Relaxed structures from a DFT study of Ir on Al's site in AlN (P63mc)

They can include metastable forms and reference structures, such as a clean host or a free molecule. Learned potentials proposed many of the starting structures, and made any amorphous part.

A periodic cell (Al79IrN80, charge -4), relaxed in HSE06:
160
Lattice="-12.4285 0 0 6.2142 -5.3817 9.9579 -1.5536 13.4542 0" pbc="T T T"
Al -10.876 4.421 0.011
Al -9.429 12.579 0.029
Al -6.215 12.567 0.003
Al -3.003 12.581 0.029
Al -12.354 1.609 0.095
Al -9.394 1.606 0.094
Ir -12.427 12.97 0.404
N -7.735 -0.89 1.937
N -4.661 -0.886 1.903
N -1.586 -0.887 1.938
N -6.205 1.793 1.901
N -3.116 1.799 1.906
N -10.877 4.506 1.924
N -7.745 4.508 1.895
N -4.66 4.479 1.88
N -1.572 4.516 1.906
N -9.317 7.164 1.892
N -6.205 7.18 1.874
N -3.117 7.167 1.878
N -0.003 7.185 1.903
N -10.862 9.843 1.898
N -1.567 9.844 1.895
N -7.766 9.868 1.892
N -4.661 9.873 1.889
N -9.256 1.882 2.007
N -0.066 1.885 2.012
Al -10.875 0.881 2.383
N -10.876 -1.001 2.538
Al -7.772 0.904 2.515
Al -4.66 0.899 2.491
Al -1.55 0.907 2.518
Al -9.308 3.629 2.512
Al -6.216 3.581 2.473
Al -3.102 3.588 2.482
Al -0.015 3.631 2.521
Al -10.878 6.289 2.488
Al -7.757 6.284 2.466
Al -4.66 6.27 2.46
Al -1.56 6.294 2.482
Al -9.322 8.961 2.465
Al -6.211 8.974 2.457
Al -3.109 8.962 2.459
Al -0.001 8.994 2.489
Al -10.839 11.643 2.5
Al -1.591 11.643 2.499
Al -7.758 11.671 2.482
Al -4.67 11.673 2.481
N -3.11 8.946 4.348
N -6.191 -1.79 4.376
N -3.13 -1.788 4.375
N -0.099 -1.847 4.45
N -7.753 0.893 4.422
N -4.659 0.895 4.402
N -1.569 0.896 4.427
N 1.552 0.971 4.416
N -9.318 3.63 4.415
N -6.211 3.58 4.371
N -3.104 3.588 4.386
N -0.009 3.635 4.432
N -7.764 6.277 4.356
N -4.657 6.265 4.351
N -1.557 6.287 4.383
N 1.55 6.291 4.388
N -9.319 8.948 4.352
N -6.212 8.966 4.351
N -0.002 8.969 4.394
N -9.224 -1.847 4.45
Al 1.553 -0.907 4.694
Al -6.21 7.167 4.941
Al -7.781 9.869 4.93
Al -4.646 9.871 4.929
Al -7.739 -0.91 5.008
Al -4.661 -0.909 5
Al -1.583 -0.908 5.008
Al -9.326 1.809 4.963
Al -6.211 1.792 4.99
Al -3.111 1.795 4.995
Al 0.005 1.81 4.965
Al -7.756 4.492 4.976
Al -4.664 4.479 4.966
Al -1.565 4.503 4.999
Al 1.557 4.505 5.003
Al -9.313 7.176 4.968
Al -3.116 7.176 4.966
Al -0.003 7.18 4.991
Al -1.572 9.849 4.992
Al 1.57 9.849 4.993
N -6.251 -3.587 6.786
N -3.067 -3.585 6.785
N 1.553 -0.905 6.806
N -7.749 4.47 6.85
N -4.667 4.466 6.841
N -9.319 7.183 6.843
N -6.211 7.157 6.802
N -3.108 7.184 6.84
N 0.002 -3.611 6.885
N 3.105 -3.611 6.887
N -7.743 -0.905 6.906
N -4.66 -0.924 6.9
N -1.578 -0.902 6.907
N -6.203 1.783 6.887
N -3.118 1.792 6.893
N -0.014 1.807 6.885
N 3.122 1.8 6.88
N -1.57 4.496 6.898
N 1.56 4.498 6.901
N -0.002 7.166 6.889
Al -6.213 8.972 7.334
Al 0.014 -1.794 7.419
Al 3.094 -1.793 7.42
Al 1.555 0.874 7.402
Al -6.207 -1.85 7.526
Al -3.114 -1.849 7.525
Al -7.763 0.887 7.47
Al -4.662 0.869 7.487
Al -1.558 0.89 7.47
Al -6.21 3.588 7.47
Al -3.127 3.595 7.491
Al -0.003 3.6 7.472
Al 3.126 3.596 7.478
Al -7.753 6.283 7.485
Al -4.671 6.281 7.481
Al -1.581 6.298 7.505
Al 1.579 6.298 7.505
Al -3.123 8.966 7.474
Al 0 8.963 7.481
Al 3.124 8.965 7.476
N -4.661 -4.18 9.063
N 0.008 -1.798 9.347
N 3.101 -1.793 9.35
N 1.548 0.883 9.335
N -4.481 6.14 9.262
N 4.485 6.146 9.267
N -1.532 -4.479 9.356
N 1.554 -4.474 9.376
N 4.639 -4.476 9.359
N -6.234 -1.819 9.413
N -3.088 -1.816 9.412
N -4.663 0.866 9.382
N -1.545 0.887 9.369
N 4.66 0.886 9.371
N -3.099 3.54 9.38
N 3.097 3.55 9.372
N -6.212 3.557 9.363
N 0 3.6 9.37
N -1.549 6.303 9.393
N 1.548 6.307 9.392
Al -0.012 -3.593 9.947
Al 3.119 -3.589 9.949
Al -1.557 -0.923 9.947
Al 1.552 -0.907 9.926
Al 0.005 1.796 9.925
Al 3.1 1.776 9.931
Al -1.574 4.506 9.943
Al 1.573 4.511 9.938
Al 4.673 4.504 9.948
Al 4.668 -0.921 9.953
Al -6.213 1.781 9.956
Al -3.107 1.766 9.951
Al -4.673 4.502 9.953

A periodic cell (Al79IrN80, charge -2, net moment 2 μB), relaxed in HSE06:
160
Lattice="-12.4285 0 0 6.2142 -5.3817 9.9579 -1.5536 13.4542 0" pbc="T T T"
Al -12.401 1.754 0.009
Al -9.35 1.752 0.007
Al -12.428 7.181 -0.001
Al -10.897 9.908 0.003
Al -1.531 9.909 0.003
Al -9.372 12.553 0.005
Al -6.215 12.559 0.002
Al -3.058 12.554 0.005
Ir -12.426 12.558 0.481
N -7.748 -0.9 1.92
N -4.661 -0.894 1.903
N -1.573 -0.899 1.921
N -9.313 1.816 1.922
N -6.215 1.79 1.896
N -3.106 1.794 1.9
N -0.009 1.818 1.925
N -10.877 4.489 1.904
N -7.759 4.487 1.889
N -4.661 4.478 1.883
N -1.56 4.492 1.896
N -9.319 7.166 1.896
N -6.21 7.175 1.883
N -3.113 7.167 1.888
N 0 7.178 1.901
N -10.863 9.848 1.916
N -1.566 9.848 1.916
N -7.767 9.866 1.896
N -4.662 9.868 1.896
N -10.876 -0.896 2.509
Al -10.875 0.943 2.538
Al -7.776 0.892 2.494
Al -4.661 0.897 2.485
Al -1.547 0.893 2.496
Al -9.316 3.598 2.486
Al -6.214 3.581 2.473
Al -3.106 3.586 2.48
Al -0.007 3.6 2.494
Al -10.877 6.281 2.485
Al -7.763 6.277 2.471
Al -4.661 6.272 2.47
Al -1.556 6.283 2.48
Al -9.317 8.96 2.482
Al -6.213 8.971 2.471
Al -3.113 8.96 2.478
Al 0 8.979 2.496
Al -10.837 11.637 2.536
Al -1.592 11.638 2.536
Al -7.76 11.662 2.49
Al -4.668 11.663 2.49
N -6.201 -1.793 4.389
N -3.121 -1.792 4.39
N -7.767 0.898 4.402
N -4.66 0.897 4.391
N -1.556 0.9 4.405
N -9.317 3.606 4.387
N -6.213 3.582 4.368
N -3.105 3.588 4.38
N -0.009 3.609 4.4
N -7.765 6.276 4.364
N -4.66 6.27 4.362
N -1.554 6.281 4.379
N 1.55 6.28 4.383
N -9.314 8.956 4.377
N -6.214 8.971 4.365
N -3.116 8.956 4.374
N -0.001 8.967 4.401
N -9.254 -1.834 4.457
N -0.068 -1.834 4.457
N 1.553 0.978 4.46
Al 1.554 -0.898 4.831
Al -7.748 -0.901 5.003
Al -4.661 -0.9 4.987
Al -1.574 -0.9 5.003
Al -9.312 1.816 5.001
Al -6.214 1.795 4.98
Al -3.109 1.797 4.982
Al -0.009 1.816 5.002
Al -7.76 4.487 4.965
Al -4.664 4.48 4.962
Al -1.561 4.495 4.984
Al 1.556 4.49 4.984
Al -9.317 7.172 4.966
Al -6.213 7.176 4.952
Al -3.112 7.173 4.965
Al -0.001 7.174 4.983
Al -1.568 9.847 4.999
Al 1.567 9.846 5
Al -7.769 9.864 4.966
Al -4.659 9.865 4.965
N -6.225 -3.588 6.848
N -3.096 -3.587 6.848
N 1.554 -0.896 6.829
N -7.758 4.475 6.846
N -4.665 4.473 6.843
N -9.326 7.18 6.847
N -6.213 7.175 6.823
N -3.103 7.181 6.845
N -0.001 -3.605 6.895
N 3.108 -3.605 6.896
N -7.753 -0.892 6.899
N -4.661 -0.902 6.888
N -1.568 -0.891 6.899
N -6.209 1.793 6.879
N -3.113 1.798 6.883
N -0.013 1.807 6.899
N 3.121 1.806 6.898
N -1.562 4.491 6.884
N 1.558 4.488 6.885
N -0.001 7.167 6.882
Al 0.009 -1.792 7.434
Al 3.099 -1.792 7.435
Al 1.555 0.888 7.433
Al -4.671 6.283 7.449
Al -6.211 -1.813 7.486
Al -3.111 -1.813 7.485
Al -7.761 0.899 7.477
Al -4.662 0.892 7.474
Al -1.561 0.901 7.477
Al -6.212 3.596 7.467
Al -3.123 3.598 7.479
Al -0.002 3.601 7.477
Al 3.123 3.603 7.483
Al -7.755 6.284 7.451
Al -1.569 6.289 7.482
Al 1.567 6.288 7.48
Al -6.214 8.958 7.451
Al -3.118 8.961 7.472
Al 0 8.961 7.478
Al 3.118 8.96 7.473
N -4.662 -4.355 9.265
N 1.552 0.893 9.35
N -7.878 6.214 9.265
N -4.549 6.212 9.263
N -1.553 -4.483 9.369
N 1.554 -4.481 9.376
N 4.659 -4.482 9.371
N -6.226 -1.795 9.381
N -3.098 -1.794 9.381
N 0.004 -1.795 9.351
N 3.104 -1.793 9.353
N -4.663 0.888 9.373
N -1.553 0.899 9.373
N 4.663 0.897 9.374
N -6.214 3.579 9.364
N -3.112 3.574 9.375
N 0 3.6 9.373
N 3.11 3.581 9.378
N -1.549 6.292 9.377
N 1.548 6.294 9.376
Al -0.008 -3.592 9.947
Al 3.114 -3.59 9.949
Al -1.551 -0.903 9.944
Al 1.553 -0.9 9.936
Al 4.659 -0.902 9.948
Al 0.004 1.799 9.939
Al 3.105 1.795 9.943
Al -4.662 -0.916 9.956
Al -3.111 1.793 9.955
Al -1.568 4.497 9.951
Al 1.566 4.501 9.951

A periodic cell (Al79IrN80, charge -1, net moment 3 μB), relaxed in HSE06:
160
Lattice="-12.4285 0 0 6.2142 -5.3817 9.9579 -1.5536 13.4542 0" pbc="T T T"
Al -12.431 1.802 0.007
Al -9.32 1.801 0.005
Al -12.428 7.175 -0.001
Al -9.318 7.165 0.001
Al -10.87 9.859 0.001
Al -1.558 9.86 0.002
Al -9.319 12.555 0.004
Al -6.214 12.56 0.004
Al -3.11 12.556 0.004
Ir -12.427 12.561 0.127
N -7.764 -0.9 1.911
N -4.66 -0.895 1.905
N -1.557 -0.899 1.912
N -9.321 1.8 1.912
N -6.216 1.789 1.9
N -3.105 1.792 1.902
N -0.001 1.802 1.914
N -10.876 4.485 1.902
N -7.763 4.485 1.899
N -4.66 4.48 1.896
N -1.556 4.487 1.901
N -9.32 7.169 1.901
N -6.212 7.175 1.895
N -3.11 7.17 1.899
N 0 7.178 1.901
N -10.871 9.862 1.907
N -7.768 9.867 1.899
N -4.661 9.868 1.899
N -1.557 9.862 1.908
N -10.875 -0.897 2.231
Al -10.875 0.917 2.533
Al -7.775 0.892 2.494
Al -4.66 0.897 2.49
Al -1.547 0.894 2.495
Al -9.321 3.591 2.488
Al -6.214 3.582 2.482
Al -3.105 3.586 2.486
Al -0.003 3.592 2.494
Al -10.877 6.278 2.487
Al -7.765 6.278 2.484
Al -4.661 6.275 2.483
Al -1.553 6.28 2.486
Al -9.321 8.967 2.484
Al -6.214 8.971 2.482
Al -3.108 8.967 2.483
Al 0 8.977 2.493
Al -10.858 11.649 2.531
Al -1.57 11.65 2.531
Al -7.766 11.662 2.49
Al -4.662 11.663 2.49
N -9.292 -1.812 4.437
N -6.209 -1.791 4.389
N -3.112 -1.79 4.389
N -0.03 -1.811 4.437
N -7.769 0.897 4.398
N -4.66 0.897 4.392
N -1.553 0.898 4.399
N 1.553 0.932 4.439
N -9.321 3.594 4.388
N -6.214 3.582 4.377
N -3.104 3.586 4.385
N -0.004 3.597 4.397
N -7.766 6.277 4.381
N -4.661 6.274 4.38
N -1.552 6.279 4.384
N 1.551 6.278 4.385
N -9.321 8.965 4.38
N -6.214 8.971 4.38
N -3.109 8.965 4.379
N 0 8.969 4.396
Al 1.553 -0.898 4.942
Al -7.759 -0.898 4.996
Al -4.661 -0.899 4.983
Al -1.563 -0.897 4.996
Al -9.317 1.804 4.995
Al -6.214 1.793 4.98
Al -3.107 1.794 4.982
Al -0.005 1.805 4.997
Al -7.764 4.482 4.968
Al -4.662 4.479 4.968
Al -1.557 4.489 4.982
Al 1.555 4.487 4.983
Al -9.322 7.175 4.968
Al -6.213 7.176 4.97
Al -3.107 7.176 4.968
Al 0 7.175 4.98
Al -7.771 9.867 4.969
Al -4.657 9.868 4.969
Al -1.56 9.856 4.994
Al 1.559 9.856 4.994
N -6.226 -3.584 6.856
N -3.095 -3.583 6.856
N 0.001 -3.596 6.891
N 3.106 -3.596 6.891
N -7.762 -0.893 6.892
N -4.66 -0.901 6.884
N -1.558 -0.893 6.892
N 1.553 -0.897 6.868
N -6.212 1.79 6.88
N -3.108 1.792 6.881
N -0.006 1.801 6.894
N 3.113 1.797 6.891
N -7.764 4.472 6.855
N -4.662 4.47 6.854
N -1.558 4.487 6.883
N 1.556 4.487 6.884
N -9.329 7.181 6.855
N -6.213 7.176 6.862
N -3.099 7.181 6.854
N 0 7.173 6.878
Al -7.775 6.273 7.449
Al -4.652 6.272 7.448
Al -6.214 8.981 7.449
Al -6.215 -1.801 7.478
Al -3.107 -1.801 7.478
Al 0.002 -1.794 7.458
Al 3.105 -1.794 7.459
Al -7.765 0.899 7.476
Al -4.661 0.893 7.472
Al -1.556 0.899 7.476
Al 1.554 0.894 7.459
Al -6.213 3.589 7.464
Al -3.113 3.589 7.474
Al -0.001 3.595 7.476
Al 3.114 3.592 7.478
Al -1.559 6.284 7.475
Al 1.558 6.284 7.475
Al -3.112 8.965 7.468
Al 0 8.964 7.475
Al 3.112 8.965 7.469
N -4.661 -4.291 9.289
N -4.498 6.181 9.288
N 4.499 6.183 9.288
N -1.551 -4.482 9.368
N 1.554 -4.482 9.375
N 4.657 -4.481 9.369
N -6.231 -1.774 9.375
N -3.091 -1.774 9.376
N 0.003 -1.796 9.366
N 3.104 -1.792 9.366
N -4.661 0.893 9.372
N -1.547 0.898 9.374
N 1.55 0.89 9.365
N 4.658 0.9 9.374
N -6.214 3.579 9.364
N -3.097 3.561 9.372
N 0.001 3.592 9.373
N 3.096 3.566 9.374
N -1.535 6.285 9.372
N 1.535 6.286 9.372
Al -0.002 -3.59 9.954
Al 3.109 -3.587 9.955
Al -4.662 -0.905 9.956
Al -1.545 -0.893 9.955
Al 1.552 -0.901 9.951
Al 4.654 -0.891 9.957
Al 0.003 1.798 9.952
Al 3.1 1.787 9.955
Al -1.559 4.49 9.953
Al 1.558 4.493 9.954

A periodic cell (Al79IrN80, net moment 2 μB), relaxed in HSE06:
160
Lattice="-12.4285 0 0 6.2142 -5.3817 9.9579 -1.5536 13.4542 0" pbc="T T T"
Al -12.462 1.836 0.011
Al -9.289 1.835 0.011
Al -6.208 1.797 -0.001
Al -7.753 4.497 0.008
Al -4.663 4.484 0.006
Al -1.566 4.498 0.002
Al -9.309 7.155 0.007
Al -6.211 7.177 0.006
Al -3.121 7.16 0.008
Al -10.857 9.815 0.012
Al -1.573 9.816 0.011
Al -7.764 9.863 0.002
Al -4.664 9.865 0.002
Al -9.278 12.564 0.013
Al -6.214 12.562 0.005
Al -3.151 12.566 0.012
N -10.874 -0.897 1.868
N -7.756 -0.894 1.905
N -4.66 -0.893 1.905
N -1.564 -0.892 1.905
N -9.31 1.803 1.904
N -6.212 1.794 1.9
N -3.109 1.796 1.9
N -0.01 1.804 1.904
N -10.875 4.482 1.899
N -7.762 4.49 1.912
N -4.661 4.487 1.91
N -1.558 4.487 1.903
N -9.314 7.165 1.912
N -6.212 7.175 1.912
N -3.114 7.168 1.912
N -0.001 7.17 1.9
N -10.872 9.85 1.905
N -7.763 9.863 1.909
N -4.664 9.865 1.909
N -1.556 9.851 1.904
Al -10.875 0.91 2.459
Al -7.765 0.899 2.493
Al -4.66 0.898 2.493
Al -1.557 0.9 2.492
Al -9.32 3.594 2.492
Al -6.213 3.585 2.493
Al -3.107 3.588 2.492
Al -0.003 3.594 2.493
Al -10.876 6.274 2.488
Al -7.76 6.28 2.509
Al -4.666 6.277 2.508
Al -1.555 6.277 2.492
Al -9.317 8.963 2.491
Al -6.213 8.965 2.503
Al -3.112 8.964 2.492
Al 0 8.963 2.492
Al -10.865 11.653 2.459
Al -7.763 11.66 2.493
Al -4.665 11.661 2.493
Al -1.563 11.654 2.459
N -9.327 -1.791 4.367
N -6.213 -1.792 4.39
N -3.107 -1.792 4.39
N 0.005 -1.792 4.367
N -7.767 0.898 4.39
N -4.66 0.897 4.393
N -1.554 0.898 4.389
N 1.552 0.892 4.367
N -9.324 3.588 4.389
N -6.214 3.582 4.39
N -3.105 3.586 4.391
N 0 3.59 4.393
N -7.759 6.282 4.422
N -4.669 6.281 4.422
N -1.553 6.276 4.39
N 1.552 6.276 4.387
N -9.323 8.97 4.388
N -6.214 8.96 4.418
N -3.106 8.97 4.388
N -0.001 8.967 4.389
Al -7.773 -0.897 4.97
Al -4.66 -0.897 4.982
Al -1.549 -0.896 4.97
Al 1.553 -0.896 4.97
Al -9.325 1.79 4.97
Al -6.214 1.789 4.983
Al -3.106 1.791 4.981
Al 0.002 1.793 4.972
Al -7.768 4.473 4.979
Al -4.66 4.473 4.98
Al -1.554 4.483 4.984
Al 1.553 4.485 4.983
Al -9.33 7.179 4.977
Al -6.214 7.176 5.027
Al -3.099 7.179 4.978
Al 0 7.174 4.978
Al -7.776 9.871 4.977
Al -4.653 9.871 4.977
Al -1.551 9.87 4.971
Al 1.551 9.87 4.97
N -6.229 -3.577 6.868
N -3.092 -3.577 6.869
N 0.003 -3.583 6.873
N 3.104 -3.583 6.872
N -7.776 -0.895 6.871
N -4.66 -0.9 6.883
N -1.545 -0.895 6.871
N 1.552 -0.897 6.871
N -6.215 1.786 6.882
N -3.103 1.785 6.88
N 0.004 1.794 6.874
N 3.101 1.787 6.871
N -7.771 4.463 6.87
N -4.658 4.463 6.871
N -1.554 4.483 6.885
N 1.554 4.485 6.883
N -9.336 7.182 6.868
N -3.092 7.181 6.869
N 0 7.178 6.875
N -6.214 7.175 7.015
Al -6.223 -1.784 7.469
Al -3.097 -1.784 7.471
Al 0.002 -1.793 7.467
Al 3.104 -1.792 7.466
Al -7.774 0.896 7.465
Al -4.659 0.894 7.472
Al -1.547 0.895 7.467
Al 1.551 0.893 7.468
Al -6.215 3.58 7.47
Al -3.101 3.574 7.477
Al 0.001 3.585 7.472
Al 3.1 3.575 7.473
Al -7.822 6.245 7.465
Al -4.606 6.244 7.466
Al -1.545 6.279 7.474
Al 1.545 6.28 7.474
Al -6.214 9.035 7.465
Al -3.102 8.972 7.466
Al 0 8.972 7.463
Al 3.102 8.973 7.465
N -4.662 -4.252 9.335
N -4.468 6.161 9.336
N 4.467 6.162 9.334
N -1.546 -4.48 9.366
N 1.553 -4.482 9.366
N 4.652 -4.478 9.366
N -6.236 -1.759 9.366
N -3.084 -1.759 9.37
N 0.004 -1.793 9.37
N 3.101 -1.789 9.369
N -4.658 0.896 9.372
N -1.54 0.896 9.369
N 1.546 0.887 9.37
N 4.651 0.902 9.368
N -6.215 3.576 9.368
N -3.087 3.552 9.375
N 0.001 3.583 9.372
N 3.085 3.554 9.372
N -1.527 6.276 9.371
N 1.527 6.278 9.371
Ir -6.213 7.181 9.762
Al 3.1 -3.582 9.957
Al -4.661 -0.899 9.955
Al -6.216 1.783 9.956

A periodic cell (Al79IrN80, charge +1, net moment 1 μB), relaxed in HSE06:
160
Lattice="-12.4285 0 0 6.2142 -5.3817 9.9579 -1.5536 13.4542 0" pbc="T T T"
Al -12.428 1.79 0.002
Al -3.108 1.789 0.003
Al -10.873 4.482 0.002
Al -7.769 4.485 0.003
Al -3.099 7.174 0.026
Al -1.545 9.873 0
Al -9.321 12.559 0
Al -3.106 12.56 0.003
N -10.869 -0.899 1.893
N -7.772 -0.895 1.896
N -4.672 -0.893 1.893
N -1.556 -0.899 1.903
N -9.317 1.792 1.895
N -6.221 1.792 1.894
N -3.109 1.789 1.903
N 0.005 1.782 1.9
N -10.872 4.481 1.904
N -7.766 4.487 1.903
N -4.66 4.475 1.901
N -1.545 4.457 1.89
N -9.317 7.179 1.898
N -6.225 7.186 1.892
N 0.021 7.179 1.894
N -10.878 9.871 1.897
N -7.776 9.875 1.893
N -4.681 9.879 1.888
N -1.549 9.873 1.9
N -3.091 7.173 2.035
Al -1.486 6.233 2.449
Al -4.705 6.261 2.449
Al -10.867 0.893 2.487
Al -7.77 0.896 2.493
Al -4.668 0.899 2.486
Al -1.552 0.895 2.491
Al -9.317 3.583 2.491
Al -6.221 3.579 2.488
Al -3.104 3.578 2.487
Al 0.014 3.567 2.492
Al -10.857 6.273 2.487
Al -7.773 6.279 2.488
Al -9.325 8.973 2.483
Al -6.229 8.981 2.483
Al -3.122 9.031 2.455
Al 0.002 8.971 2.485
Al -10.875 11.662 2.492
Al -7.774 11.666 2.49
Al -4.673 11.675 2.486
Al -1.549 11.672 2.485
N -9.324 -1.796 4.394
N -6.224 -1.785 4.391
N -3.127 -1.765 4.386
N 0.001 -1.78 4.388
N -7.769 0.897 4.394
N -4.669 0.908 4.388
N -1.551 0.898 4.393
N 1.566 0.889 4.39
N -9.312 3.582 4.393
N -6.216 3.588 4.391
N -3.101 3.588 4.39
N 0.028 3.551 4.393
N -1.388 6.155 4.361
N -7.769 6.278 4.389
N -4.76 6.26 4.364
N 1.583 6.268 4.388
N -9.331 8.969 4.386
N -6.236 8.986 4.385
N -0.015 8.959 4.391
N -3.166 9.114 4.365
Ir -3.04 7.163 4.745
Al -7.774 -0.893 4.987
Al -4.677 -0.879 4.981
Al -1.562 -0.892 4.979
Al 1.559 -0.893 4.987
Al -9.318 1.792 4.988
Al -6.222 1.792 4.986
Al -3.109 1.784 4.978
Al 0.015 1.768 4.986
Al -4.662 4.446 4.995
Al -1.519 4.398 5.007
Al -7.768 4.485 4.985
Al 1.567 4.472 4.984
Al -9.312 7.178 4.982
Al -6.264 7.214 5.001
Al 0.076 7.178 5.004
Al -7.79 9.88 4.979
Al -4.73 9.921 5.002
Al -1.533 9.906 4.996
Al 1.551 9.869 4.98
N -3.086 7.172 6.799
N -6.22 -3.586 6.878
N -3.121 -3.579 6.884
N 0.003 -3.584 6.877
N 3.104 -3.59 6.878
N -7.77 -0.894 6.89
N -4.665 -0.894 6.88
N -1.556 -0.9 6.878
N 1.554 -0.896 6.89
N -6.217 1.794 6.889
N -3.107 1.792 6.878
N 0.009 1.783 6.891
N 3.11 1.792 6.895
N -7.767 4.485 6.888
N -4.656 4.481 6.878
N -1.545 4.466 6.887
N 1.561 4.481 6.889
N -9.316 7.177 6.88
N -6.217 7.184 6.882
N 0.015 7.175 6.883
Al -4.667 6.276 7.441
Al -1.53 6.262 7.449
Al -3.113 8.987 7.442
Al -6.215 -1.793 7.47
Al -3.112 -1.784 7.476
Al -0.003 -1.787 7.473
Al 3.107 -1.797 7.471
Al -7.768 0.897 7.483
Al -4.66 0.897 7.47
Al -1.554 0.893 7.468
Al 1.562 0.894 7.487
Al -6.215 3.587 7.473
Al -3.105 3.58 7.476
Al 0.012 3.576 7.476
Al 3.112 3.583 7.483
Al -7.769 6.28 7.475
Al 1.567 6.275 7.476
Al -6.224 8.977 7.479
Al 0.002 8.971 7.475
Al 3.105 8.971 7.472
N -1.555 -4.494 9.341
N -4.65 6.285 9.341
N -1.56 6.283 9.345
N -4.661 -4.484 9.37
N 1.551 -4.484 9.368
N 4.66 -4.485 9.37
N -6.21 -1.798 9.368
N -3.105 -1.794 9.372
N -0.003 -1.795 9.37
N 3.106 -1.799 9.37
N -4.657 0.894 9.369
N -1.553 0.895 9.367
N 1.564 0.9 9.405
N 4.659 0.898 9.401
N -6.211 3.592 9.37
N -3.108 3.587 9.369
N -0.003 3.59 9.369
N 3.108 3.58 9.401
N -7.766 6.281 9.371
N 1.554 6.282 9.37
Al -3.106 -3.59 9.953
Al -0.005 -3.592 9.951
Al 1.553 -0.91 9.957
Al 4.665 -0.914 9.951
Al -6.199 1.798 9.953
Al -3.105 1.793 9.957
Al -0.01 1.798 9.952
Al -4.656 4.491 9.953
Al -1.558 4.489 9.951
Al 1.543 4.492 9.952
Al -6.208 7.178 9.951
Al -0.004 7.178 9.952

A periodic cell (Al79IrN80, charge +2), relaxed in HSE06:
160
Lattice="-12.4285 0 0 6.2142 -5.3817 9.9579 -1.5536 13.4542 0" pbc="T T T"
Al -12.496 1.849 0.031
Al -9.254 1.848 0.032
Al -6.2 1.804 0.002
Al -3.122 1.805 0.002
Al -10.874 4.493 0.003
Al -7.758 4.497 0.008
Al -4.662 4.488 0.009
Al -1.563 4.496 0.002
Al -12.429 7.159 0
Al -9.313 7.163 0.006
Al -6.213 7.174 0.011
Al -3.116 7.163 0.008
Al -10.863 9.782 0.033
Al -1.567 9.782 0.032
Al -7.759 9.858 0.009
Al -4.669 9.858 0.008
Al -9.245 12.59 0.033
Al -6.214 12.56 0.001
Al -3.184 12.59 0.032
N -10.875 -0.897 1.795
N -7.762 -0.893 1.902
N -4.66 -0.896 1.897
N -1.559 -0.893 1.901
N -9.315 1.797 1.901
N -6.214 1.792 1.898
N -3.106 1.793 1.898
N -0.006 1.798 1.9
N -10.875 4.483 1.899
N -7.768 4.487 1.91
N -4.66 4.486 1.912
N -1.553 4.484 1.899
N -9.318 7.173 1.909
N -6.214 7.175 1.92
N -3.11 7.174 1.91
N 0 7.176 1.898
N -10.875 9.86 1.902
N -7.765 9.866 1.91
N -4.662 9.866 1.91
N -1.553 9.86 1.902
Al -10.876 0.929 2.478
Al -7.759 0.904 2.506
Al -4.66 0.899 2.493
Al -1.562 0.904 2.505
Al -9.322 3.6 2.499
Al -6.212 3.586 2.492
Al -3.105 3.588 2.491
Al -0.002 3.601 2.499
Al -10.877 6.277 2.49
Al -7.766 6.278 2.502
Al -4.662 6.276 2.502
Al -1.553 6.276 2.491
Al -9.313 8.962 2.498
Al -6.214 8.967 2.502
Al -3.115 8.963 2.498
Al 0 8.958 2.504
Al -10.849 11.646 2.478
Al -1.58 11.646 2.478
Al -7.757 11.659 2.499
Al -4.67 11.659 2.499
N -9.333 -1.786 4.364
N -6.216 -1.788 4.392
N -3.105 -1.789 4.392
N 0.011 -1.786 4.364
N -7.769 0.898 4.393
N -4.66 0.897 4.391
N -1.552 0.898 4.392
N 1.552 0.885 4.363
N -9.327 3.584 4.391
N -6.215 3.583 4.392
N -3.103 3.584 4.39
N 0.001 3.585 4.392
N -7.766 6.28 4.423
N -4.663 6.281 4.423
N -1.551 6.276 4.39
N 1.551 6.277 4.389
N -9.327 8.975 4.392
N -6.214 8.968 4.422
N -3.102 8.975 4.393
N 0 8.97 4.393
Al -7.773 -0.892 4.977
Al -4.66 -0.892 4.982
Al -1.549 -0.892 4.977
Al 1.553 -0.894 4.988
Al -9.325 1.789 4.977
Al -6.212 1.789 4.982
Al -3.106 1.792 4.982
Al 0 1.793 4.979
Al -7.77 4.467 4.97
Al -4.657 4.467 4.968
Al -1.552 4.481 4.98
Al 1.55 4.483 4.981
Al -9.338 7.181 4.969
Al -6.214 7.175 4.977
Al -3.091 7.181 4.969
Al 0 7.174 4.978
Al -7.78 9.877 4.971
Al -4.648 9.877 4.971
Al -1.548 9.872 4.977
Al 1.547 9.872 4.976
N -6.227 -3.578 6.874
N -3.094 -3.578 6.875
N 0.003 -3.58 6.876
N 3.104 -3.58 6.875
N -7.775 -0.896 6.874
N -4.66 -0.898 6.881
N -1.545 -0.896 6.875
N 1.553 -0.896 6.878
N -6.215 1.788 6.883
N -3.104 1.788 6.881
N 0.005 1.792 6.876
N 3.1 1.788 6.875
N -7.771 4.467 6.876
N -4.658 4.467 6.876
N -1.552 4.483 6.882
N 1.553 4.485 6.882
N -9.336 7.183 6.874
N -3.092 7.183 6.874
N 0 7.179 6.879
N -6.214 7.175 6.988
Al -7.816 6.25 7.382
Al -4.613 6.25 7.382
Al -6.214 9.025 7.384
Al -6.221 -1.778 7.459
Al -3.099 -1.778 7.461
Al 0.003 -1.789 7.473
Al 3.103 -1.789 7.472
Al -7.774 0.896 7.465
Al -4.658 0.897 7.468
Al -1.547 0.897 7.467
Al 1.55 0.895 7.475
Al -6.214 3.574 7.46
Al -3.096 3.574 7.463
Al 0.001 3.582 7.469
Al 3.095 3.574 7.462
Al -1.541 6.273 7.46
Al 1.541 6.274 7.46
Al -3.095 8.978 7.458
Al 0 8.973 7.462
Al 3.095 8.978 7.458
N -4.661 -4.412 9.34
N -7.831 6.243 9.339
N -4.599 6.244 9.341
N -1.553 -4.484 9.366
N 1.553 -4.488 9.365
N 4.659 -4.483 9.366
N -6.215 -1.784 9.362
N -3.105 -1.784 9.366
N 0 -1.791 9.374
N 3.105 -1.79 9.371
N -4.658 0.9 9.371
N -1.549 0.899 9.371
N 1.549 0.896 9.375
N 4.656 0.902 9.368
N -6.215 3.59 9.368
N -3.1 3.584 9.369
N 0 3.584 9.374
N 3.099 3.583 9.368
N -1.55 6.271 9.365
N 1.55 6.271 9.365
Ir -6.215 7.176 9.725
